## MgZnO2 (Pmc21) with W on 12.5% of the Zn sites (2.6×10²¹ cm⁻³), ordered alloy, periodic array of neutral dopants, at the undoped r2SCAN lattice, site symmetry m, no spin-orbit coupling
LAK on r2SCAN geometries results
remark: not checked against measurements; the host is distorted throughout the cell; another form is close in energy, and other methods may prefer it; the valence band edge is ill-defined
mean energy of the lowest majority-spin W d level in the conduction band above the valence band edge: 4.40 eV
minimum energy of the lowest spin-majority W d level in the CB, measured from the valence band maximum: 4.18 eV
top of the lowest W d level for majority spin inside the conduction band, VBM-referenced: 4.69 eV
electron filling of the lowest-lying majority-spin tungsten d level within the conduction band: 0.0 %
W site-projected fraction of the lowest majority-channel W d-like CB state: 60 %

## GaAs (gallium(III) arsenide), Si_{As}–V_{Ga} pair, spin-polarized, total moment 0 μB at charge state -2 and 1 μB at charge state -3
HISS results
remark: the pair isn't bound at some charges; from an extrapolated curve; such barriers missed their lab check, and real ones can be far lower
ΔEb for electron capture, q = -2 (classical, from potential energy curves along the configuration coordinate): 0.05 eV

## a-InGaZnO (In:Ga:Zn = 3:2:1), metal atom (of those within 4 Å) whose 1s level changes most at an O vacancy (charge +2)
r2SCAN ΔSCF results
remark: not checked against measurements; a learned potential made the glass; without the cell's charged background, about 0.2 eV higher per unit of positive charge; some sites aren't minima in HSE06; some sites include a lasting rearrangement of the glass
mean In 3d core-level binding-energy shift over 18 In sites (relative to the In mean in the defect-free film): 0.44 eV
In 3d binding energy minus its mean value in the defect-free film (minimum over 18 In sites): 0.17 eV
maximum ΔEB(In 3d) over 18 In-occupied sites, referenced to the mean for In in the defect-free film: 0.77 eV

## (101) surface of α-cristobalite SiO2 with 4.9 Q³ silanols/nm², band of the scissor of OH2 bonded to La (one mode per cell) at the reacting site after the step La-O-H* + Hf(NMe2)4 → La-O-Hf(NMe2)3* + HNMe2 (earlier: LaCp3 binds at O-H and loses Cp as CpH, then H2O replaces the grafted group's Cp with OH, releasing CpH (twice)), lateral cell size 1.6 nm²
rev-vdW-DF2 results
remark: not checked against measurements; other bonds also changed, which the equation doesn't show; the product may have lower forms
IIR per cell (E ⊥ surface): 8.0 km/mol

## thermal ALD of Mo5Si3 on Si-terminated Mo5Si3(110) from Mo(C6H6)2, then SiH2I2, doses: 10 Pa for 2 s then 100 Pa for 10 s, with 5 s purges
a mean-field microkinetic model on RPBE//rev-vdW-DF2 (worse than guessing on published processes) results
remark: this model missed its lab check; the model has no sink for the precursor's carbon, so any that stays limits growth; some by-products' volatility is assumed; no growth of Mo5Si3; that may be false, as this functional puts deposition too far uphill
net growth per cycle (GPC) of Mo at 100 °C: 0.00 atoms/nm²
net growth per cycle (GPC) of Si at 100 °C: 0.00 atoms/nm²
net growth per cycle (GPC) of Mo at 200 °C: 0.00 atoms/nm²
net growth per cycle (GPC) of Si at 200 °C: 0.00 atoms/nm²
net growth per cycle (GPC) of Mo at 300 °C: 0.00 atoms/nm²
net growth per cycle (GPC) of Si at 300 °C: 0.00 atoms/nm²

## the (44-81) twin boundary in WC-type TaN
r2SCAN + Landauer transport results
remark: this method missed its lab check on pure metals' clean boundaries; a lower structure may exist; sensitive to the cell, as the crystal has few channels
specific resistance: 111 fΩ m²
1 − T̄ (T̄ = mean electron transmission probability): 79.3 %
Landauer conductance per unit cross-sectional area: 0.007157 ×10¹⁵ S/m²

## gaseous BClBr2, name: dibromochloroborane
G0W0@ωB97X-D3(BJ)//ωB97X-D3(BJ) results
remark: not checked against measurements
binding energy of occupied level 8, counted from the highest, with levels of like energy grouped: 24.6 eV
binding energy of occupied level 9, counted from the highest, with levels of like energy grouped: 25.1 eV
binding energy of occupied level 10, counted from the highest, with levels of like energy grouped: 26.7 eV

## gas-phase dissociative electron attachment e⁻ + YCl2(NMe2) → YCl2⁻ + NMe2
B2GP-PLYP-D3(BJ)//ωB97X-D3(BJ) results
remark: not checked against measurements
reaction threshold energy from thermochemistry at 0 K: 2.27 eV

## amorphous SiO2 on amorphous InGaZnO4 (model 2), O atom (bonded to 1 H at 0.97 Å, 1 Ga at 1.98 Å, 1 Zn at 2.22 Å and 1 In at 2.24 Å; bonded to the added H; 3.1 Å into the amorphous InGaZnO4 from the interface) at Mg on Ga's site with added H (charge 0; 3.3 Å into the amorphous InGaZnO4 from the interface) in a stack
PBEsol ΔSCF on HSE06 geometries results
remark: atoms' shifts narrowly missed their lab check; one small model of the interface
O 1s chemical shift from the average binding energy in the bulk-like region of the amorphous InGaZnO4 in the absence of the defect: 1.55 eV
initial-state component of the O 1s binding-energy shift, referenced to the average peak position inside the pristine a-InGaZnO4: 0.88 eV
O 1s binding energy shift arising from final-state effects, relative to the average line inside the amorphous InGaZnO4 in the absence of the defect: 0.67 eV

## hydroxylated monoclinic ZrO2(-111), with 4.5 bridging OH per nm², surface Zr atom (bonded to 6 O, and to N of the adsorbate; 1.5 Å below the adsorbate-free surface's top heavy atom; one of 2 alike) beside intact adsorbed Sn(NMe2)4, coverage 0.75 per nm²
r2SCAN ΔSCF on r2SCAN+rVV10 geometries results
remark: its lab check passed, but had no case like this; a bond of the surface opens; less sure, as electrons probably drifted into a level that the hole pulls down; less sure for a transition metal in a compound
Zr 3d5/2 BE shift from the substrate signal: -0.10 eV
Zr 3d5/2 core-level shift from the substrate line (final-state part only): -0.03 eV

## ordered Mg0.5Zn0.5O in Pmc21, K_{i}, ordered alloy, chemical potentials referenced to the elemental phases
rev-vdW-DF2 with HSE06 band edges results
remark: a lower state may be missing; not checked against measurements
E_form (EF at midgap): 2.26 eV
ground-state defect charge for EF − EV = Eg/2: 1 e

## amorphous In-Zn oxide (In:Zn = 1:2), hydroxyl's O at interstitial H (charge +1)
HSE06 ΔSCF on r2SCAN geometries results
remark: a learned potential made the glass; without the cell's charged background, about 0.2 eV higher per unit of positive charge; some sites aren't minima in HSE06; some sites include a lasting rearrangement of the glass
avg. ΔBE(O 1s) (27 sites, vs. mean O BE of the defect-free film): 1.59 eV
O 1s core-level shift (CLS) from the mean O 1s BE of the defect-free film, minimum across 27 sites: 0.76 eV
O 1s core-level binding energy shift relative to the O average in the defect-free film (maximum over 27 sites): 2.42 eV
average O 1s binding energy shift of the 3 O atoms coordinated by 2 In, with respect to the O average in the defect-free film: 1.04 eV
ΔBE(O 1s) vs. the defect-free film's O mean, avg. of the 6 sites bonded to 2 In + 1 Zn: 1.61 eV
ΔBE(O 1s) vs. the defect-free film's O mean, avg. of the 9 sites bonded to 1 In + 2 Zn: 1.75 eV